Relaxed structures from a DFT study of the gas-phase addition WOCl4 + HF → W(OH)Cl4F

They can include metastable forms and fragments. Learned potentials proposed many of the starting structures.

A free molecule (4 Cl, 1 F, 1 H, 1 O and 1 W atoms, singlet), relaxed in ωB97X-D3(BJ):
8
pbc="F F F"
W -0.166 0.157 -0.207
Cl -1.408 -0.526 1.617
Cl -0.736 -1.736 -1.361
Cl 0.272 2.169 0.792
Cl 1.025 0.849 -2.016
F -1.75 0.895 -0.807
O 1.26 -0.654 0.597
H 1.502 -1.155 1.384
